Computed values

MnF₄ (space group #109) by DFT (PBE) → theoretical minimum direct band gap 1.51 eV